Calculated properties

According to HSE06-D3(BJ)//r2SCAN+rVV10, the reaction O-Co(C5H5)* + H2S → O-Co(SH)* + CpH (co-reactant's ligand exchange; following O-H* + CoCp2 → O-Co(C5H5)* + CpH; the grafted Co is bonded to one O and one OH of the surface) on OH-terminated α-cristobalite SiO2(101), 4.9 single SiOH/nm² (1.63 nm² simulation cell) (remark: not checked against measurements; its electronic state is in doubt; the reference surface isn't in its lowest form) has an adsorption energy before reaction (negative if bound) of -0.84 eV, a ΔE_rxn from the separated reactants to the separated products of -0.15 eV, a reaction energy ΔE, separated reactants → separated products, at the most favorable site found of -0.26 eV and a reaction energy from separated reactants to adsorbed products, before desorption of -0.50 eV.
At the HSE06-D3(BJ)//r2SCAN+rVV10 level, the reaction Si3H8(g) → Si2H5* + SiH3* (dissociative adsorption) at two top atoms that face each other across a trough (bare Si and bare Si) on otherwise H-terminated Si(110) (1.25 nm² simulation cell) (remark: not checked against measurements) shows an adsorption energy before reaction (negative if bound) of -0.62 eV and a reaction energy from separated reactants to product of -2.82 eV.
According to RPBE//r2SCAN+rVV10, the etch step (*Ge)2(*GeH)Ge(SH) + HF(g) → (*Ge)(*GeH)GeF(SH) + *GeH (HF breaking the Ge-Ge back bond) on germanium (100)-(2×1) whose dimers each hold one SH and one hydrogen, with all SH on the same side of the row (site Ge starting with bonds to S at 2.26 Å and to Ge at 2.45, 2.46, 2.50 Å, 1.28 nm² cell) (remark: not checked against measurements) has an adsorption energy before reaction (negative if bound) of -0.12 eV, a reaction energy relative to the separated reactants of 0.83 eV and a reaction energy from the separated reactants to the product, at the best site found of 0.66 eV.
According to HSE06-D3(BJ)//r2SCAN+rVV10 with a ωB97M-V cluster correction, the etch step (*N)2(*NH)SiF + CF4(g) → (*N)2SiF2 + *NH(CF3) (CF4 breaking the Si-N back bond (to *NH)) on β-phase Si3N4 (0001) surface functionalized with fluorine at 6.0 atoms/nm² and NH at 6.0 groups/nm² (lateral cell size: 1.50 nm²) (remark: not checked against measurements) has a reactant adsorption energy (negative if bound) of -0.18 eV and a product energy relative to the separated reactants of 2.81 eV.